DFT results

crystal & symmetry & method & volume [A^3/atom] \\
\hline
PbMgCl6 & R3 & r²SCAN+rVV10 & 26 \\